Computed values

Task: estimate the HSE06@PBE result for the (100) surface plane of ferroelectric orthorhombic zirconium oxide (thickness t = 5.3 Å).
Answer: computed bandgap energy 5.7 eV
When bulk ZrO2 (phase not stated) is measured, the band gap is 5.8 eV.

Task: estimate the DFT-PBE result for hexagonal tungsten carbide [P6̄m2].
Answer: density of states within about 0.2 eV of the Fermi energy 0.146 states/eV per atom

Task: estimate the DFT-PBEsol result for SnGe₂N₄ [P2₁/m].
Answer: bulk modulus 160 GPa

Task: estimate the r2SCAN+rVV10 result for a nanosheet of ordered GaSe₀.₅S₀.₅ [R3m] (2-layer).
Answer: computed direct band gap 2.197 eV